First-principles data

We ran the study of a defect (r2SCAN+rVV10, against HSE06's band edges) on Cd on the In site in ordered In0.25Al0.75Sb [P-43m] and found that its defect's formation energy in mid-gap, under the growth that favours it is 0.09 eV. When Hg on the Ir site in Ir3 Si5 [P21/c] is calculated with the study of a defect (r2SCAN, against HSE06's band edges), the defect's formation energy in mid-gap, under the growth that favours it is 3.42 eV. When N in an interstitial position in Ag1 As1 S1 [Pnma] is calculated with the study of a defect (r2SCAN, against HSE06's band edges), the defect's formation energy in mid-gap, under the growth that favours it is 3.15 eV and the interstitial's formation energy in mid-gap, from its element is 2.12 eV. When interstitial O in Ba1 Bi2 O4 [C2/m] is calculated with the study of a defect (r2SCAN+rVV10, against HSE06's band edges), the defect's formation energy in mid-gap, under the growth that favours it is 1.32 eV and the interstitial's formation energy in mid-gap, from its element is 0.18 eV. We ran the study of a defect (r2SCAN, against HSE06's band edges) on Cr on the Si site in beta-Si3N4 [P63/m] and found that its defect's formation energy in mid-gap, under the growth that favours it is 1.96 eV. We ran the study of a defect (r2SCAN, against HSE06's band edges) on V on Si's site in BeCdSi2As4 [I-4] and found that its defect's formation energy in mid-gap, under the growth that favours it is 0.78 eV. When K in an interstitial position in ordered Sb2Se2.25S0.75 [P-1] is calculated with the study of a defect (r2SCAN+rVV10, against HSE06's band edges), the defect's formation energy in mid-gap, under the growth that favours it is 1.41 eV and the interstitial's formation energy in mid-gap, from its element is -1.17 eV. We ran the study of a defect (r2SCAN, against HSE06's band edges) on interstitial C in La3ScO6 [R-3] and found that its defect's formation energy in mid-gap, under the growth that favours it is 4.10 eV and its interstitial's formation energy in mid-gap, from its element is 4.10 eV. We ran the study of a defect (r2SCAN, against HSE06's band edges, with one trapped carrier's self-interaction removed) on Te on the Sn site in ordered Sn0.25Ge0.75O2 [Immm] and found that its defect's formation energy in mid-gap, under the growth that favours it is -0.48 eV. When interstitial Mg in Cu2CdGeTe2S2 [C2] is calculated with the study of a defect (r2SCAN, against HSE06's band edges), the defect's formation energy in mid-gap, under the growth that favours it is 2.74 eV and the interstitial's formation energy in mid-gap, from its element is 0.09 eV. When interstitial Li in Sn(SCN)F [Pnma] is calculated with the study of a defect (r2SCAN+rVV10, against HSE06's band edges, with one trapped carrier's self-interaction removed), the defect's formation energy in mid-gap, under the growth that favours it is 1.85 eV and the interstitial's formation energy in mid-gap, from its element is -1.34 eV. We ran the study of a defect (r2SCAN, against HSE06's band edges, with one trapped carrier's self-interaction removed) on Al on the Ge site in gamma-Mg2GeO4 and found that its defect's formation energy in mid-gap, under the growth that favours it is 0.73 eV. We ran the study of a defect (r2SCAN+rVV10, against HSE06's band edges) on Ti on the In site in wurtzite InSb and found that its defect's formation energy in mid-gap, under the growth that favours it is 1.53 eV. We ran the study of a defect (r2SCAN, against HSE06's band edges) on interstitial Ag in Sr3Ga4O9 [P-1] and found that its defect's formation energy in mid-gap, under the growth that favours it is 1.36 eV and its mid-gap cost of interstitial Ag from its element is 1.36 eV. We ran the study of a defect (r2SCAN+rVV10, against HSE06's band edges) on Zn in an interstitial position in Se1 Te1 [P1] and found that its defect's formation energy in mid-gap, under the growth that favours it is 2.03 eV and its interstitial's formation energy in mid-gap, from its element is 0.38 eV. We ran the study of a defect (r2SCAN, against HSE06's band edges) on N on the S site in ordered Mg0.75Hg0.25S [P-43m] and found that its defect's formation energy in mid-gap, under the growth that favours it is 3.73 eV.